Calculated properties

a single Cu adatom on W(110) with In in a quarter of its top layer
functional: r²SCAN+rVV10
remark: the added element's arrangement is assumed
d_min(adatom–W) at the lowest-energy adsorption site: 2.55 Å
vertical distance above the outermost atom of the clean surface, at the minimum-energy site: 1.12 Å
Bader charge at the lowest-energy site: -0.27 e
absolute Hirshfeld spin moment of the adatom at its most stable site: 0.00 μ_B